First-principles data

| Crystal | Space group | Functional | Bulk modulus [GPa] |
|---|---|---|---|
| InTeSe | P21/c | r²SCAN+rVV10 | 21 |
| hexagonal ordered Hf₀.₂₅Ti₀.₇₅ | P6₃/mmc, hexagonal | PBEsol | 116 |
| tetragonal HfNi₂Rh intermetallic | P4/mmm, tetragonal | PBEsol | 216 |
| perrierite-type Sr₄Ti₅Si₄O₂₂ | C2/m, monoclinic | r2SCAN | 141 |
| Mg3Pd4Sb | R-3m | r2SCAN | 112 |
| orthorhombic lithium titanyl arsenate | Pnma, orthorhombic | r²SCAN+rVV10 | 107 |
| tetragonal strontium peroxide | I4/mmm, tetragonal | r²SCAN+rVV10 | 92 |
| tetragonal Lu₂GeTe | I4₁/amd, tetragonal | r²SCAN+rVV10 | 69 |
| tetragonal TaNb₂Si₂ (tantalum niobium silicide) | P4/mbm, tetragonal | r2SCAN | 211 |
| tetragonal BaSrNiWO₆ | P4/nmm, tetragonal | r²SCAN+U | 149 |
| YPdCd2 | Cmcm | r2SCAN | 84 |
| rhombohedral YInSe₂ (yttrium indium selenide) | R3̄m, rhombohedral | r2SCAN | 41 |
| tetragonal scandium disilicide | I4₁/amd, tetragonal | r2SCAN | 93 |
| triclinic Mg₄HfN₄ (magnesium hafnium nitride) | P1̄, triclinic | r2SCAN | 118 |
| Ir3InGa2 | P4/mmm | r2SCAN | 224 |
| trigonal PdPtBi₂ intermetallic | P3̄m1, trigonal | r²SCAN+rVV10 | 114 |